{"compound": "Co2MgO3", "space_group": "Cmmm", "method": "HSE", "remark": "doubtful", "calculated E_gap [eV]": 0.87}
{"compound": "anhydrous magnesium chloride (MgCl2)", "system": "2D slab, +1% equibiaxial in-plane strain", "method": "TASK", "valence band maximum below the vacuum level [eV]": 8.92}
{"compound": "InCeOSe2", "space_group": "P4/nmm", "method": "GGA-PBEsol", "formation energy [eV per atom]": -1.80}
{"compound": "Bi8Ru4PdNi3", "space_group": "P-3m1", "method": "PET-OMat-S (machine-learned potential)", "lowest optical-branch frequency at the BZ center (negative for an imaginary mode) [cm^-1]": -25.41}
{"compound": "AlCr2N", "space_group": "P63/mmc", "method": "r2SCAN+rVV10", "V/N [Å³/atom]": 11.5}
{"compound": "Al4RhCo3", "space_group": "Im-3m", "method": "PBEsol+DMFT", "max. long-lived d moment (PM state) [μ_B]": 0.169, "largest unscreened (instantaneous) d-shell local moment [μ_B]": 1.335, "quasiparticle mass enhancement": 1.380}
{"compound": "Ag3PSe4", "space_group": "Pmn21", "system": "(001) plane strained biaxially by -1.5%", "method": "r²SCAN", "lattice parameter along the a axis [Å]": 7.833, "b-axis lattice constant [Å]": 7.227, "cell length c [Å]": 6.776, "D_calc [g/cm3]": 5.805, "mean distance to the closest neighbouring atom [Å]": 2.365, "minimum distance from Se to its nearest neighbors [Å]": 2.223}
{"compound": "SrCu2O3", "space_group": "Pmmn", "system": "+1.6% biaxial strain in the (010) plane, other dimensions held", "method": "DFT-LDA", "electronic density of states near the Fermi level (within about 0.4 eV) [states/eV per atom]": 0.306, "E(ε) − E(0) [meV/atom]": 4.948, "average in-plane stress (tensile positive) [GPa]": 3.705}
{"compound": "MoCrNb4B4", "space_group": "P4/m", "method": "WC", "electronic density of states near the Fermi level (within about 0.2 eV) [states/eV per atom]": 0.341}
{"compound": "arsenic(II) sulfide (AsS)", "space_group": "C2/c", "method": "HSE06+D3(BJ)", "calculated smallest direct gap [eV]": 2.264}
{"compound": "Zn2Pd5Mg", "space_group": "I4/mmm", "method": "GAM", "formation energy [eV per atom]": -0.54}
{"compound": "CoSb2-type iridium dinitride", "system": "ε_[010] = -0.5%, uniaxial", "method": "MS1", "calculated smallest direct gap [eV]": 1.059}
{"compound": "RuCl2F6", "space_group": "R-3", "method": "OFR2", "remark": "doubtful: the average over energy may be far from the value at the Fermi level itself, and can even change the other way", "electronic density of states near the Fermi level (within about 0.2 eV) [states/eV per atom]": 0.718}
{"compound": "GeSb2S4", "space_group": "I-4m2", "method": "PET-OMat-S (machine-learned potential)", "formation energy [eV per atom]": -0.14}
{"compound": "GaBN2", "space_group": "R3m", "method": "SCAN", "effective mass of electrons [m_e]": 0.43}
{"compound": "Zr2InTe4", "space_group": "P2/m", "method": "HSE", "formation energy [eV per atom]": -0.89}